Simulation summary

r2SCAN+D3(BJ) gives monoclinic Al$_3$Ga$_2$O$_8$ (C2/m, No. 12) a calculated E$_{gap}$ of 0.00 eV. PBEsol gives orthorhombic SnIrY (Pnma, No. 62) a calculated E$_{gap}$ of 0.00 eV.